Simulation summary

Q: What does r²SCAN+rVV10 give for the band of the antisymmetric deformation of CH3 bonded to Si (6 modes per cell) at the reacting site before the step O-SiMe3* + Al2Me6 → O-Al2Me5* + SiMe4 (earlier: SiMe3(NMe2) binds at O-H and loses NMe2 as HNMe2) on (101) surface of α-cristobalite SiO2 with 4.9 Q³ silanols/nm² (1.6 nm² cell) (remark: not checked against measurements)?
A: The infrared intensity (per cell, field normal to the surface) is 12 km/mol.